DFT results

A surface Mo atom (bonded to 10 Mo, and to O and Ru of the adsorbate; level with the adsorbate-free surface's top heavy atom; one of 3 alike) beside reacted RuO4 (split into ORu (on Mo) and 3 × O (on Mo)) on bare (110)-oriented molybdenum surface (coverage 0.89 per nm²) was studied in r2SCAN ΔSCF on r2SCAN+rVV10 geometries (remark: its lab check passed, but had no case like this; other products may be lower), where its Mo 3d5/2 binding energy (referenced to the Fermi level, calibrated to one measured line) equals 227.91 eV, its Mo 3d5/2 core-level shift with respect to the substrate line equals 0.02 eV, its initial-state contribution to the substrate-referenced molybdenum 3d5/2 binding-energy shift equals 0.01 eV and its ΔBE_final(Mo 3d5/2) vs. substrate peak equals 0.01 eV.
The etch step (*O)2SiF2 + HF(g) + H2O(g) → (*O)SiF3 + *OH + H2O(g) (HF breaking the Si-O back bond, with H2O as the proton's relay) on α-quartz SiO2(0001) with 9.7 geminal silanols per nm² (1.44 nm² cell) was studied in HSE06-D3(BJ)//r2SCAN+rVV10 (remark: not checked against measurements), where its coadsorption energy of the two molecules before reaction (negative = bound) equals -1.30 eV, its reaction energy ΔE = E(separated products) − E(separated reactants) equals 0.09 eV, its lowest reaction energy found among the sites, separated reactants to separated products equals -0.27 eV and its energy of the adsorbed products relative to the separated reactants, before desorption equals -0.52 eV.
a CuInP2S6-type monolayer of CuInP2S6 (at -1% biaxial strain, in a form with the mobile ion in the middle plane, moved towards the other metal, on the polar form's lattice) was studied in DFT (r2SCAN) (remark: not checked against measurements), where its energy relative to the polar phase equals 252.06 meV per 10-atom cell.
clean NiAl(110) with adsorbed SiCl$_{2}$ (coverage 1.08 per nm², intact) was studied in r2SCAN+rVV10, where its shortest Si(adsorbate)-Ni(surface) bond length equals 2.24 Å and its largest Si-Cl bond length change, adsorbed minus free molecule equals 0.011 Å.